Calculated properties

PBEsol gives the HfNb3Ti2C6(100) surface (space group C2/m, no. 12) (13.3 Å film) an electronic density of states near the Fermi level (within about 0.2 eV) of 0.362 states/eV per atom.

PBE gives the BaYAs(100) surface (space group I4/mmm, no. 139) (6.7 Å film) an electronic density of states near the Fermi level (within about 0.2 eV) of 1.117 states/eV per atom.

PBE gives LaAgAl3 (space group I4mm, no. 107) an electronic density of states near the Fermi level (within about 0.2 eV) of 0.280 states/eV per atom.

PBEsol predicts that the WRuO4(010) surface (space group Cmmm, no. 65) (13.7 Å film) has an electronic density of states near the Fermi level (within about 0.2 eV) of 0.467 states/eV per atom.